First-principles data

[rev-vdW-DF2] Si3H8 adsorbed on Ru/Si-terminated CsCl-type RuSi(110) precovered with 3.1 PF3 per nm², 0.97 nm² cell (remark: an adsorbate has partly split; it may split as it lands): q_Bader(ads) = 0.40 e, adsorption-induced work function shift Δφ = -0.19 eV, highest unscaled harmonic adsorbate frequency ω_max = 2199 cm-1
[transition-state theory with Eckart tunneling on ωB97M-V//ωB97X-D3(BJ)] gas-phase abstraction Co(acac)2 + NH2 → Co(CH3C(O)CHC(CH2)O)(acac) + NH3, acac: acetylacetonate (remark: not checked against measurements): high-pressure-limit log₁₀(reaction efficiency per collision) at 100 °C = -7.0, high-pressure-limit log₁₀(reaction efficiency per collision) at 200 °C = -6.5, high-pressure-limit log₁₀(reaction efficiency per collision) at 300 °C = -6.1, high-pressure-limit log₁₀(reaction efficiency per collision) at 400 °C = -5.8